DFT results

r2SCAN-D4//rev-vdW-DF2 predicts that solid Ca(C9H10BN6)2 (C9H10BN6 has SMILES c1cnn([BH-](n2cccn2)n2cccn2)c1) (molecular crystal, space group P21/c, 4 formula units per primitive cell, hypothetical packing copied from the Sr analogue) (remark: the same calculation in rev-vdW-DF2 missed its lab check on differences between like compounds; melting and decomposition are ignored; this method overstates metal-organics' vapor pressures, on average over tenfold) has a vapour pressure at 25 °C expressed as log₁₀(p/Pa) of -6.3, a vapour pressure at 125 °C expressed as log₁₀(p/Pa) of 0.1, a vapour pressure at 175 °C expressed as log₁₀(p/Pa) of 2.3, a vapour pressure at 225 °C expressed as log₁₀(p/Pa) of 4.0 and a subl. temp. (VP = 1 mmHg) of 444 K.

PBE0-D4//rev-vdW-DF2 predicts that solid Cr(C5H5)(allyl)(CO)2 (molecular crystal, space group P21/c, 8 formula units per primitive cell, an ordered model of a disordered crystal) (remark: the same calculation in rev-vdW-DF2 missed its lab check on differences between like compounds; melting and decomposition are ignored; this method overstates metal-organics' vapor pressures, on average over tenfold) has a vapour pressure at 25 °C expressed as log₁₀(p/Pa) of 1.9, a vapour pressure at 75 °C expressed as log₁₀(p/Pa) of 3.8, a vapour pressure at 125 °C expressed as log₁₀(p/Pa) of 5.2 and a subl. temp. (VP = 1 mmHg) of 304 K.

rev-vdW-DF2 gives solid Hf2(C8H14NO2)2(OiPr)6 (C8H14NO2 has SMILES COCCN=C(C)C=C(C)[O-]) (molecular crystal, space group P-1, 1 formula unit per primitive cell, hypothetical packing copied from the Zr analogue) (remark: this method missed its lab check on differences between like compounds; melting and decomposition are ignored; this method overstates metal-organics' vapor pressures, on average over tenfold; this functional's sublimation energies depend on the pseudopotentials) a vapour pressure at 25 °C expressed as log₁₀(p/Pa) of -7.9, a vapour pressure at 125 °C expressed as log₁₀(p/Pa) of -0.6, a vapour pressure at 175 °C expressed as log₁₀(p/Pa) of 1.8, a vapour pressure at 225 °C expressed as log₁₀(p/Pa) of 3.7 and a subl. temp. (VP = 1 mmHg) of 455 K.

r2SCAN+rVV10//rev-vdW-DF2 gives solid Ga(CH2SiMe3)3 (CH2SiMe3 has SMILES C[Si](C)(C)[CH2-]) (molecular crystal, space group P-1, 2 formula units per primitive cell, hypothetical packing copied from the In analogue) (remark: the same calculation in rev-vdW-DF2 missed its lab check on differences between like compounds; melting and decomposition are ignored) a vapour pressure at 0 °C expressed as log₁₀(p/Pa) of -0.1, a vapour pressure at 25 °C expressed as log₁₀(p/Pa) of 1.5, a vapour pressure at 50 °C expressed as log₁₀(p/Pa) of 2.9, a vapour pressure at 100 °C expressed as log₁₀(p/Pa) of 5.1 and a subl. temp. (VP = 1 mmHg) of 308 K.

r2SCAN-D4//rev-vdW-DF2 gives solid Si3O2Cl8 (SMILES Cl[Si](Cl)(Cl)O[Si](Cl)(Cl)O[Si](Cl)(Cl)Cl) (molecular crystal, space group Pnma, 4 formula units per primitive cell) (remark: the same calculation in rev-vdW-DF2 missed its lab check on differences between like compounds; melting and decomposition are ignored) a vapour pressure at 0 °C expressed as log₁₀(p/Pa) of 0.9.

r2SCAN+rVV10//rev-vdW-DF2 predicts that solid Ir(cod)(C5H5) (molecular crystal, space group P21/c, 4 formula units per primitive cell, hypothetical packing copied from the Co analogue) (remark: the same calculation in rev-vdW-DF2 missed its lab check on differences between like compounds; melting and decomposition are ignored) has a vapour pressure at 25 °C expressed as log₁₀(p/Pa) of -2.6, a vapour pressure at 50 °C expressed as log₁₀(p/Pa) of -1.2, a vapour pressure at 100 °C expressed as log₁₀(p/Pa) of 1.1, a vapour pressure at 150 °C expressed as log₁₀(p/Pa) of 2.8 and a subl. temp. (VP = 1 mmHg) of 402 K.

r2SCAN-D4//rev-vdW-DF2 gives solid Tl(acac) (molecular crystal, space group Iba2, 4 formula units per primitive cell) (remark: the same calculation in rev-vdW-DF2 missed its lab check on differences between like compounds; melting and decomposition are ignored; this method overstates metal-organics' vapor pressures, on average over tenfold; the molecule's bonding changes as it leaves the crystal) a vapour pressure at 25 °C expressed as log₁₀(p/Pa) of -3.0, a vapour pressure at 75 °C expressed as log₁₀(p/Pa) of -0.4, a vapour pressure at 125 °C expressed as log₁₀(p/Pa) of 1.6, a vapour pressure at 175 °C expressed as log₁₀(p/Pa) of 3.1 and a subl. temp. (VP = 1 mmHg) of 416 K.

r2SCAN+rVV10//rev-vdW-DF2 gives solid K4(OSiMe3)4 (molecular crystal, space group F-43c, 2 formula units per primitive cell) (remark: the same calculation in rev-vdW-DF2 missed its lab check on differences between like compounds; melting and decomposition are ignored) a vapour pressure at 25 °C expressed as log₁₀(p/Pa) of -11.1, a vapour pressure at 175 °C expressed as log₁₀(p/Pa) of -0.2, a vapour pressure at 225 °C expressed as log₁₀(p/Pa) of 2.0, a vapour pressure at 275 °C expressed as log₁₀(p/Pa) of 3.7 and a subl. temp. (VP = 1 mmHg) of 502 K.

PBE0-D4//rev-vdW-DF2 predicts that solid C4H14B2Cl6N2Si2 (SMILES C[Si](C)(Cl)[NH+]1[B-](Cl)(Cl)[NH+]([Si](C)(C)Cl)[B-]1(Cl)Cl) (molecular crystal, space group Pbca, 4 formula units per primitive cell) (remark: the same calculation in rev-vdW-DF2 missed its lab check on differences between like compounds; melting and decomposition are ignored) has a vapour pressure at 25 °C expressed as log₁₀(p/Pa) of -1.8, a vapour pressure at 100 °C expressed as log₁₀(p/Pa) of 1.9, a vapour pressure at 150 °C expressed as log₁₀(p/Pa) of 3.7, a vapour pressure at 200 °C expressed as log₁₀(p/Pa) of 5.0 and a subl. temp. (VP = 1 mmHg) of 379 K.

PBE0-D4//rev-vdW-DF2 gives solid In(C9H19N)(C3HF6O)3 (C9H19N has SMILES CC1(C)CCCC(C)(C)N1, C3HF6O has SMILES [O-]C(C(F)(F)F)C(F)(F)F) (molecular crystal, space group P21/c, 4 formula units per primitive cell) (remark: the same calculation in rev-vdW-DF2 missed its lab check on differences between like compounds; melting and decomposition are ignored; this method overstates metal-organics' vapor pressures, on average over tenfold; a very soft mode may overstate the entropy and pressure) a vapour pressure at 25 °C expressed as log₁₀(p/Pa) of 0.0.

rev-vdW-DF2 gives solid C8H18S2Te (SMILES CC(C)(C)S[Te]SC(C)(C)C) (molecular crystal, space group C2/c, 2 formula units per primitive cell) (remark: this method missed its lab check on differences between like compounds; melting and decomposition are ignored; this functional's sublimation energies depend on the pseudopotentials) a vapour pressure at 25 °C expressed as log₁₀(p/Pa) of -1.8, a vapour pressure at 50 °C expressed as log₁₀(p/Pa) of -0.4, a vapour pressure at 100 °C expressed as log₁₀(p/Pa) of 1.8, a vapour pressure at 150 °C expressed as log₁₀(p/Pa) of 3.6 and a subl. temp. (VP = 1 mmHg) of 380 K.

r2SCAN-D4//rev-vdW-DF2 gives solid BeCl2 (framework structure, space group I41/acd, 16 formula units per primitive cell) (remark: the same calculation in rev-vdW-DF2 missed its lab check on differences between like compounds; melting and decomposition are ignored) a vapour pressure at 25 °C expressed as log₁₀(p/Pa) of -8.5, a vapour pressure at 250 °C expressed as log₁₀(p/Pa) of 1.3, a vapour pressure at 300 °C expressed as log₁₀(p/Pa) of 2.5, a vapour pressure at 350 °C expressed as log₁₀(p/Pa) of 3.5 and a subl. temp. (VP = 1 mmHg) of 555 K.

r2SCAN+rVV10//rev-vdW-DF2 gives solid Hf2(thd)2(OiPr)6 (molecular crystal, space group P-1, 1 formula unit per primitive cell, an ordered model of a disordered crystal) (remark: the same calculation in rev-vdW-DF2 missed its lab check on differences between like compounds; melting and decomposition are ignored; a very soft mode may overstate the entropy and pressure) a vapour pressure at 25 °C expressed as log₁₀(p/Pa) of -14.1, a vapour pressure at 200 °C expressed as log₁₀(p/Pa) of -0.9, a vapour pressure at 250 °C expressed as log₁₀(p/Pa) of 1.2, a vapour pressure at 300 °C expressed as log₁₀(p/Pa) of 3.0 and a subl. temp. (VP = 1 mmHg) of 547 K.

r2SCAN-D4//rev-vdW-DF2 predicts that solid Lu(C2H12B2N)3(thf) (C2H12B2N has SMILES [BH3-][N+]([BH3-])(C)C) (molecular crystal, space group P21/c, 4 formula units per primitive cell) (remark: the same calculation in rev-vdW-DF2 missed its lab check on differences between like compounds; melting and decomposition are ignored; this method overstates metal-organics' vapor pressures, on average over tenfold) has a vapour pressure at 25 °C expressed as log₁₀(p/Pa) of -4.7, a vapour pressure at 200 °C expressed as log₁₀(p/Pa) of 3.6, a vapour pressure at 250 °C expressed as log₁₀(p/Pa) of 4.9, a vapour pressure at 300 °C expressed as log₁₀(p/Pa) of 6.0 and a subl. temp. (VP = 1 mmHg) of 429 K.

PBE0-D4//rev-vdW-DF2 predicts that solid-phase Mo₂Cl₁₀ (molecular crystal, space group P21/c, 4 formula units per primitive cell) (remark: the same calculation in rev-vdW-DF2 missed its lab check on differences between like compounds; melting and decomposition are ignored; the crystal's vibrations may need more k-points; the crystal's electronic state is unsure) has a vapour pressure at 25 °C expressed as log₁₀(p/Pa) of 0.9, a vapour pressure at 75 °C expressed as log₁₀(p/Pa) of 2.9, a vapour pressure at 125 °C expressed as log₁₀(p/Pa) of 4.4, a vapour pressure at 175 °C expressed as log₁₀(p/Pa) of 5.5 and a subl. temp. (VP = 1 mmHg) of 327 K.

PBE0-D4//rev-vdW-DF2 gives solid-phase Ti(C₁₂H₂₃P)₂Cl₄ (with C₁₂H₂₃P given by the SMILES C₁CCC(PC₂CCCCC₂)CC₁) (molecular crystal, space group P21/c, 2 formula units per primitive cell) (remark: the same calculation in rev-vdW-DF2 missed its lab check on differences between like compounds; melting and decomposition are ignored; this method overstates metal-organics' vapor pressures, on average over tenfold) a vapour pressure at 25 °C expressed as log₁₀(p/Pa) of -9.3, a vapour pressure at 275 °C expressed as log₁₀(p/Pa) of 4.3, a vapour pressure at 325 °C expressed as log₁₀(p/Pa) of 5.6, a vapour pressure at 375 °C expressed as log₁₀(p/Pa) of 6.7 and a subl. temp. (VP = 1 mmHg) of 484 K.

rev-vdW-DF2 gives solid Cr(C10H14O)(CO)3 (C10H14O has SMILES CCOCCc1ccccc1) (molecular crystal, space group P21/c, 4 formula units per primitive cell) (remark: this method missed its lab check on differences between like compounds; melting and decomposition are ignored; this method overstates metal-organics' vapor pressures, on average over tenfold; this functional's sublimation energies depend on the pseudopotentials) a vapour pressure at 25 °C expressed as log₁₀(p/Pa) of -3.9, a vapour pressure at 100 °C expressed as log₁₀(p/Pa) of 0.3, a vapour pressure at 150 °C expressed as log₁₀(p/Pa) of 2.3, a vapour pressure at 200 °C expressed as log₁₀(p/Pa) of 3.8 and a subl. temp. (VP = 1 mmHg) of 419 K.

r2SCAN-D4//rev-vdW-DF2 predicts that solid Mn(C10H27Si3)(C9H21Si2) (C10H27Si3 has SMILES C[Si](C)(C)[C-]([Si](C)(C)C)[Si](C)(C)C, C9H21Si2 has SMILES C[Si](C)(C)C=C[CH-][Si](C)(C)C) (molecular crystal, space group P-1, 2 formula units per primitive cell) (remark: the same calculation in rev-vdW-DF2 missed its lab check on differences between like compounds; melting and decomposition are ignored; this method overstates metal-organics' vapor pressures, on average over tenfold) has a vapour pressure at 25 °C expressed as log₁₀(p/Pa) of -2.6, a vapour pressure at 125 °C expressed as log₁₀(p/Pa) of 2.6, a vapour pressure at 175 °C expressed as log₁₀(p/Pa) of 4.3, a vapour pressure at 225 °C expressed as log₁₀(p/Pa) of 5.6 and a subl. temp. (VP = 1 mmHg) of 387 K.

r2SCAN+rVV10//rev-vdW-DF2 gives solid In2(C4H7O3)2(Me)4 (C4H7O3 has SMILES COC(=O)C(C)[O-]) (molecular crystal, space group P21) (remark: the same calculation in rev-vdW-DF2 missed its lab check on differences between like compounds; melting and decomposition are ignored) a vapour pressure at 25 °C expressed as log₁₀(p/Pa) of -4.3, a vapour pressure at 50 °C expressed as log₁₀(p/Pa) of -2.4, a vapour pressure at 100 °C expressed as log₁₀(p/Pa) of 0.7, a vapour pressure at 150 °C expressed as log₁₀(p/Pa) of 2.9 and a subl. temp. (VP = 1 mmHg) of 404 K.